{"compound": "clean InP(110)", "system": "neutral Bi atom on P's site, 1.47 nm² cell", "method": "rev-vdW-DF2//r2SCAN+rVV10", "remark": "r2SCAN+rVV10 missed its lab check", "ΔE_seg(L6→L1, the top layer), negative for favourable segregation [eV]": -1.12, "subsurface segregation energy from layer 6 to layer 2, negative if favored [eV]": -0.19, "E_seg (layer 6 → layer 3), negative if favorable [eV]": -0.17, "segregation energy from the sixth to the fourth atomic layer, negative if favourable [eV]": -0.03}
{"compound": "clean InSb(110)", "system": "neutral Al atom on In's site, 1.80 nm² cell", "method": "r2SCAN+rVV10", "remark": "this method missed its lab check", "ΔE_seg(L6→L1, the top layer), negative for favourable segregation [eV]": 0.25, "subsurface segregation energy from layer 6 to layer 2, negative if favored [eV]": 0.00, "E_seg (layer 6 → layer 3), negative if favorable [eV]": -0.01, "segregation energy from the sixth to the fourth atomic layer, negative if favourable [eV]": 0.00}
{"compound": "H-covered Ge(110)", "system": "neutral Te atom on Ge's site, in-plane supercell area 1.36 nm²", "method": "r2SCAN+rVV10", "remark": "this method missed its lab check", "ΔE_seg(L6→L1, the top layer), negative for favourable segregation [eV]": -1.30, "E_seg (layer 6 → layer 3), negative if favorable [eV]": -0.01, "segregation energy from the sixth to the fourth atomic layer, negative if favourable [eV]": -0.02, "surface segregation energy, layer 6 to layer 1, with the H on the top-layer site desorbed as ½ H2 (negative if favorable) [eV]": -1.75}